First-principles data

When valence-band holes in NH₄NaPO₃F·H₂O in Pc, no. 7 is calculated with HSE06+SOC (remark: The holes are so heavy that they may hop rather than move in bands, which the calculation assumes), the Seebeck coefficient (1e+18 cm⁻³ doping, 300 K) is 783 uV/K, the Seebeck coefficient (1e+19 cm⁻³ doping, 300 K) is 585 uV/K, the Seebeck coefficient (1e+20 cm⁻³ doping, 300 K) is 387 uV/K and the Seebeck coefficient (1e+21 cm⁻³ doping, 300 K) is 188 uV/K.
When electrons in SrO in Pm-3m is calculated with r2SCAN+SOC, the Seebeck coefficient (1e+18 cm⁻³ doping, 300 K) is -511 uV/K, the Seebeck coefficient (1e+19 cm⁻³ doping, 300 K) is -315 uV/K, the Seebeck coefficient (1e+20 cm⁻³ doping, 300 K) is -135 uV/K and the Seebeck coefficient (1e+21 cm⁻³ doping, 300 K) is -35 uV/K.
We ran HSE06+SOC on valence-band holes in dipotassium tetrafluorozincate (K₂ZnF₄) in I4/mmm, no. 139 and found that its Seebeck coefficient (1e+18 cm⁻³ doping, 300 K) is 590 uV/K, its Seebeck coefficient (1e+19 cm⁻³ doping, 300 K) is 392 uV/K, its Seebeck coefficient (1e+20 cm⁻³ doping, 300 K) is 196 uV/K and its Seebeck coefficient (1e+21 cm⁻³ doping, 300 K) is 77 uV/K.
When negative charge carriers (e⁻) in silicon monoselenide (SiSe) in Cmc2₁, no. 36 is calculated with r2SCAN+SOC (remark: The undoped crystal's own electrons and holes change the coefficient by 10 μV/K or more up to 10¹⁸ per cm³ at 600 K and up to 10¹⁹ at 900 K, and the second set's often at heavier doping and lower temperature too. Those values hang on the gap, and on giving electrons and holes the same relaxation time. r2SCAN usually makes a gap too narrow. HSE06 gives these bands a gap of 1.01 eV), the Seebeck coefficient (1e+18 cm⁻³ doping, 300 K) is -433 uV/K, the Seebeck coefficient (1e+19 cm⁻³ doping, 300 K) is -242 uV/K, the Seebeck coefficient (1e+20 cm⁻³ doping, 300 K) is -100 uV/K and the Seebeck coefficient (1e+21 cm⁻³ doping, 300 K) is -28 uV/K.
We ran HSE06+SOC on electrons in (NH4)2NaInF6 in Fm-3m and found that its Seebeck coefficient (1e+18 cm⁻³ doping, 300 K) is -417 uV/K, its Seebeck coefficient (1e+19 cm⁻³ doping, 300 K) is -225 uV/K and its Seebeck coefficient (1e+20 cm⁻³ doping, 300 K) is -75 uV/K.
When negative charge carriers (e⁻) in CaBa₂B₆O₁₂ in R3̄, no. 148 is calculated with HSE06+SOC, the Seebeck coefficient (1e+18 cm⁻³ doping, 300 K) is -420 uV/K, the Seebeck coefficient (1e+19 cm⁻³ doping, 300 K) is -228 uV/K and the Seebeck coefficient (1e+20 cm⁻³ doping, 300 K) is -77 uV/K.
When negative charge carriers (e⁻) in AuRbTe in Pmma, no. 51 is calculated with HSE06+SOC, the Seebeck coefficient (1e+18 cm⁻³ doping, 300 K) is -402 uV/K, the Seebeck coefficient (1e+19 cm⁻³ doping, 300 K) is -210 uV/K and the Seebeck coefficient (1e+20 cm⁻³ doping, 300 K) is -63 uV/K.
We ran r2SCAN+SOC on negative charge carriers (e⁻) in Hf₂Se₃S in P3̄m1, no. 164 (remark: The undoped crystal's own electrons and holes change the coefficient by 10 μV/K or more up to 10¹⁸ per cm³ at 600 K and up to 10¹⁹ at 900 K, and the second set's often at heavier doping and lower temperature too. Those values hang on the gap, and on giving electrons and holes the same relaxation time. r2SCAN usually makes a gap too narrow. HSE06 gives these bands a gap of 1.05 eV) and found that its Seebeck coefficient (1e+18 cm⁻³ doping, 300 K) is -512 uV/K, its Seebeck coefficient (1e+19 cm⁻³ doping, 300 K) is -318 uV/K, its Seebeck coefficient (1e+20 cm⁻³ doping, 300 K) is -150 uV/K and its Seebeck coefficient (1e+21 cm⁻³ doping, 300 K) is -64 uV/K.
When valence-band holes in GaZnPS in R3m, no. 160 is calculated with r2SCAN+SOC, the Seebeck coefficient (1e+18 cm⁻³ doping, 300 K) is 480 uV/K, the Seebeck coefficient (1e+19 cm⁻³ doping, 300 K) is 292 uV/K, the Seebeck coefficient (1e+20 cm⁻³ doping, 300 K) is 134 uV/K and the Seebeck coefficient (1e+21 cm⁻³ doping, 300 K) is 45 uV/K.
When valence-band holes in cubic zinc dioxide is calculated with HSE06+SOC, the Seebeck coefficient (1e+18 cm⁻³ doping, 300 K) is 626 uV/K, the Seebeck coefficient (1e+19 cm⁻³ doping, 300 K) is 429 uV/K, the Seebeck coefficient (1e+20 cm⁻³ doping, 300 K) is 238 uV/K and the Seebeck coefficient (1e+21 cm⁻³ doping, 300 K) is 84 uV/K.
We ran HSE06+SOC on negative charge carriers (e⁻) in Ca₃Si₂P₄ in P2₁/c, no. 14 and found that its Seebeck coefficient (1e+18 cm⁻³ doping, 300 K) is -534 uV/K, its Seebeck coefficient (1e+19 cm⁻³ doping, 300 K) is -337 uV/K, its Seebeck coefficient (1e+20 cm⁻³ doping, 300 K) is -150 uV/K and its Seebeck coefficient (1e+21 cm⁻³ doping, 300 K) is -37 uV/K.
When valence-band holes in orthorhombic perovskite lanthanum gallium oxide is calculated with r2SCAN+SOC, the Seebeck coefficient (1e+18 cm⁻³ doping, 300 K) is 767 uV/K, the Seebeck coefficient (1e+19 cm⁻³ doping, 300 K) is 569 uV/K, the Seebeck coefficient (1e+20 cm⁻³ doping, 300 K) is 373 uV/K and the Seebeck coefficient (1e+21 cm⁻³ doping, 300 K) is 189 uV/K.
When negative charge carriers (e⁻) in cubic zinc fluorozirconate is calculated with HSE06+SOC (remark: The electrons are so heavy that they may hop rather than move in bands, which the calculation assumes), the Seebeck coefficient (1e+18 cm⁻³ doping, 300 K) is -862 uV/K, the Seebeck coefficient (1e+19 cm⁻³ doping, 300 K) is -664 uV/K, the Seebeck coefficient (1e+20 cm⁻³ doping, 300 K) is -465 uV/K and the Seebeck coefficient (1e+21 cm⁻³ doping, 300 K) is -266 uV/K.
We ran r2SCAN+SOC on valence-band holes in SnHgTl₂Se₄ in I4̄2m, no. 121 (remark: The undoped crystal's own electrons and holes change the coefficient by 10 μV/K or more up to 10¹⁹ per cm³ at 900 K, and the second set's often at heavier doping and lower temperature too. Those values hang on the gap, and on giving electrons and holes the same relaxation time. r2SCAN usually makes a gap too narrow. HSE06 gives these bands a gap of 0.91 eV) and found that its Seebeck coefficient (1e+18 cm⁻³ doping, 300 K) is 422 uV/K, its Seebeck coefficient (1e+19 cm⁻³ doping, 300 K) is 230 uV/K, its Seebeck coefficient (1e+20 cm⁻³ doping, 300 K) is 76 uV/K and its Seebeck coefficient (1e+21 cm⁻³ doping, 300 K) is 17 uV/K.
When valence-band holes in BiCoZr in F4̄3m, no. 216 is calculated with r2SCAN+SOC (remark: The undoped crystal's own electrons and holes change the coefficient by 10 μV/K or more up to 10¹⁹ per cm³ at 900 K, and the second set's often at heavier doping and lower temperature too. Those values hang on the gap, and on giving electrons and holes the same relaxation time. HSE06 gives these bands a gap of 1.24 eV), the Seebeck coefficient (1e+18 cm⁻³ doping, 300 K) is 674 uV/K, the Seebeck coefficient (1e+19 cm⁻³ doping, 300 K) is 476 uV/K, the Seebeck coefficient (1e+20 cm⁻³ doping, 300 K) is 285 uV/K and the Seebeck coefficient (1e+21 cm⁻³ doping, 300 K) is 135 uV/K.
When valence-band holes in beta-lithium orthoarsenate is calculated with HSE06+SOC, the Seebeck coefficient (1e+18 cm⁻³ doping, 300 K) is 693 uV/K, the Seebeck coefficient (1e+19 cm⁻³ doping, 300 K) is 496 uV/K, the Seebeck coefficient (1e+20 cm⁻³ doping, 300 K) is 306 uV/K and the Seebeck coefficient (1e+21 cm⁻³ doping, 300 K) is 152 uV/K.